With r2SCAN on HSE06 geometries, we obtain for Al-site Cr in wurtzite aluminum nitride (charge 0, spin 3/2, about Cs symmetry, nucleus: Al with 4 N at 1.88 to 1.90 Å, 3.13 Å from the atom with the most spin, mean of 2 alike) a quadrupole coupling eQVzz/h of ²⁷Al of 1.44 MHz and a net spin on the atom (in its Voronoi cell) of 0.012 electrons.
Calculations on Al-site La next to Al-site Hf in alpha-alumina (charge +2, spin 1/2, about C1 symmetry, nucleus: Al with 6 O at 1.77 to 2.23 Å, 2.23 Å from the atom with the most spin) with PBEsol on HSE06 geometries yield a quadrupole coupling eQVzz/h of ²⁷Al of -8.14 MHz and a net spin on the atom (in its Voronoi cell) of -0.002 electrons.